compound	case	functional	remark	ΔG(lower → upper point) at T = 25 °C using the barrier-determining pair from ωB97M-V [kJ/mol]
Ge–S bond cleavage in GeH2(OH)-SGeH3 (a cluster model of GeS2) by OH⁻ in aqueous solution	extra explicit waters: 3, etchant: 1 M, mechanism: associative	B3LYP-D4/C-PCM	this method missed its lab check	49.7
the aqueous oxidation of the Ge-H bond of Ge(OH)3-H by H2O2	3 further explicit waters, etchant at 1 mol/L, multistep oxidation	B3LYP-D4/C-PCM	this method missed its lab check; ωB97M-V's barriers for Ge and SiGe are far above those from measured etch rates	120.1
aqueous etch step in which water, assisted by H3PO4, cleaves the Si-Si bond of the Si cluster model Si(OH)3-SiH3	extra explicit waters: 3, etchant: 1 M, mechanism: associative	B3LYP-D4/C-PCM	this method missed its lab check	108.6
the aqueous cleavage of the W-O bond of WO2(OH)-OWO2OH (a cluster model of WO3) by HF2⁻	3 further explicit waters, etchant at 1 mol/L, a path on which the metal first binds the new group	B3LYP-D4/C-PCM	this method missed its lab check; rough, as its top isn't a saddle; the metal has fewer neighbors than in many solids, so may react far more easily than its film; the metal may hold too few waters; ωB97M-V's barriers on metals are below measured ones; forms with a further bridge, which can be much lower, were left out	36.8
H3PO4-facilitated splitting of the Si–N linkage of Si(NH2)(OH)2-NH2 (a molecular model of silicon nitride) by water in aqueous media	extra explicit waters: 3, etchant: 1 M, mechanism: associative	B3LYP-D4/C-PCM	this method missed its lab check; ωB97M-V's Si-N barriers are far below those from measured etch rates	17.7
HF-induced scission of the Si–O linkage of Si(OH)3-OH in the aqueous phase	extra explicit waters: 2, etchant: 1 M, mechanism: associative	B3LYP-D4/C-PCM	this method missed its lab check	72.2
hydrolytic cleavage of the gallium–arsenic bond of the GaAs model compound Ga(OH)2(H2O)-AsH2 by H3O⁺ in aqueous acid	6 extra explicit H2O, [etchant] = 1 M, hydrolysis pathway	B3LYP-D4/C-PCM	this method missed its lab check; the metal has fewer neighbors than in many solids, so may react far more easily than its film; the metal may hold too few waters; ωB97M-V's barriers on metals are below measured ones	75.3
H3PO4-facilitated splitting of the Si–N linkage of Si(NH2)3-NHSi(NH2)3 (a molecular model of silicon nitride) by water in aqueous media	extra explicit waters: 3, etchant: 1 M, mechanism: associative	B3LYP-D4/C-PCM	this method missed its lab check; probably overstates the barrier, as another protonated group would leave first; ωB97M-V's Si-N barriers are far below those from measured etch rates	39.1
aqueous cleavage of the Si-N bond of SiCl(OH)2-NHSiH3 (a cluster model of nitride with leftover Cl) by acid hydrolysis with H3O⁺	extra explicit waters: 3, etchant: 1 M, mechanism: associative	B3LYP-D4/C-PCM	this method missed its lab check; ωB97M-V's Si-N barriers are far below those from measured etch rates	61.5
the aqueous cleavage of the Zr-O bond of Zr(OH)2F-OZr(OH)3 (a cluster model of ZrO2) by H2O2 (keeping its O-O bond)	3 further explicit waters, etchant at 1 mol/L, a path on which the metal first binds the new group	B3LYP-D4/C-PCM	this method missed its lab check; a lower path may exist; the metal has fewer neighbors than in many solids, so may react far more easily than its film; the metal may hold too few waters; ωB97M-V's barriers on metals are below measured ones; forms with a further bridge, which can be much lower, were left out	90.7
aqueous cleavage of the Hf-O bond of Hf(OH)3-OTi(OH)3 (a cluster model of doped or mixed HfO2) by OH⁻	3 extra explicit H2O, [etchant] = 1 M, hydrolysis pathway	B3LYP-D4/C-PCM	this method missed its lab check; the metal has fewer neighbors than in many solids, so may react far more easily than its film; the metal may hold too few waters; ωB97M-V's barriers on metals are below measured ones; forms with a further bridge, which can be much lower, were left out	58.9
Si–Cl scission by aqueous HF2⁻ in Si(OSiH3)2(OH)-Cl (cluster model for residual chlorine in SiO2)	3 extra explicit H2O, [etchant] = 1 M, direct route, no adduct	B3LYP-D4/C-PCM	this method missed its lab check	48.5